Simulation summary

RPBE predicts that Os₂TiHfAs₂ (space group No. 38) ((100) biaxial strain, ε = +1%) (remark: doubtful: the average over energy may be far from the value at the Fermi level itself, and can even change the other way) has a DOS within ~0.4 eV of E_F of 0.579 states/eV per atom.
DFT (PBE) predicts that Ga₉ScLu₂ (space group No. 164) (remark: doubtful) has a DOS within ~0.4 eV of E_F of 0.404 states/eV per atom.
DFT (PBE) predicts that Al5BN3Sb3 (space group Cm) (at 3 GPa) (remark: doubtful) has a DOS within ~0.4 eV of E_F of 0.203 states/eV per atom.
DFT (PBE) gives Au₂NiPt (space group No. 10) (using the PtPdAu₂ cell parameters) (remark: doubtful) a DOS within ~0.4 eV of E_F of 0.999 states/eV per atom and a spin polarization near the Fermi level of -48.08 %.
DFT (PBEsol) gives MoW₂NbTe₈ (space group No. 25) (remark: doubtful) a DOS within ~0.4 eV of E_F of 0.303 states/eV per atom.
vdW-DF-cx gives VO2(B) (space group C2/m) (-3% uniaxial strain along [100], other dimensions held) a DOS within ~0.4 eV of E_F of 0.409 states/eV per atom, a spin polarization near the Fermi level of 77.59 % and a maximum spin magnetic moment on a single atom of 1.089 μ_B.
DFT (PBE) predicts that molybdenum monocarbide (MoC) (space group No. 156) has a DOS within ~0.4 eV of E_F of 0.440 states/eV per atom.
DFT (r2SCAN) gives BiZn (space group No. 61) ((001) biaxial strain, ε = +3%) a DOS within ~0.4 eV of E_F of 0.111 states/eV per atom.
rev-vdW-DF2 gives Pb₃P₂As₄I₄ (space group No. 156) (remark: doubtful) a DOS within ~0.4 eV of E_F of 0.556 states/eV per atom.
r²SCAN+D3(BJ) predicts that WTe2 (space group Pmn21) (+0.75% shear strain between [010] and [100]) has a DOS within ~0.4 eV of E_F of 0.245 states/eV per atom.
DFT (PBEsol) gives HfZr5N6 (space group P-6m2) a DOS within ~0.4 eV of E_F of 0.261 states/eV per atom.
vdW-DF-cx predicts that AlB₅N₃As₃ (space group No. 8) has a DOS within ~0.4 eV of E_F of 0.049 states/eV per atom.